compound & case & theory & remark & result \\
\hline
As dangling bond with one As, one Ga and one In back-bond near the Al₂O₃/As-terminated In₀.₅Ga₀.₅As(001) interface & 1.4 Å into the In0.5Ga0.5As from interface 2, the lower As-terminated (001) face of In0.5Ga0.5As against Al2O3, total charge 0, reaction: among the atoms of As• + H2S, a step that forms As-S & LC-ωPBE & one path at one site in one model; the start was held apart, and is no minimum; not checked against measurements & EIS − E(DB⁰) − E(H₂S, gas) -0.17 eV \\
SiO₂ on Si₀.₇₅Ge₀.₂₅(001) coherently strained to Si & Si dangling bond (backed by two Si and one Ge, a centre of the Pb family) near the interface, 0.9 Å into the Si0.75Ge0.25 from interface 1, total charge 0, reaction: Si• + H2S → Si-SH + H & r²SCAN & one path at one site in one model; the released atom ends up bonded, not free; not checked against measurements & EIS − E(DB⁰) − E(H₂S, gas) 0.39 eV; ETS − E(DB⁰) − E(H₂S, gas) 0.81 eV; EFS − E(DB⁰) − E(H₂S, gas) -0.10 eV \\